Computed values

r²SCAN shifted to the HSE06 gap predicts that Ba<sub>3</sub>Li<sub>4</sub>Si<sub>2</sub>N<sub>6</sub> (C2/m, no. 12) has a long-wavelength refractive index of 2.27, an electronic dielectric constant of 5.16, a real refractive index (589 nm) of 2.39, a long-wavelength birefringence of 0.126, an optical anisotropy Δn (589 nm) of 0.191 and a photon energy at which the direct absorption coefficient reaches 1 μm⁻¹ of 2.73 eV.

r²SCAN+U shifted to the HSE06 gap gives VAsO2Cl (P21/m) a long-wavelength refractive index of 2.02, an electronic dielectric constant of 4.10, a real refractive index (589 nm) of 2.07, a long-wavelength birefringence of 0.136, an optical anisotropy Δn (589 nm) of 0.147 and a V-number of 30.